Formula	Symmetry	Method	Calculated Eg (direct) [eV]	Calculated band gap including spin-orbit coupling [eV]	Calculated direct band gap with SOC [eV]
Ba3Mg2Cu2Sb4	P-3m1	DFT-HSE06	1.19	0.55	1.02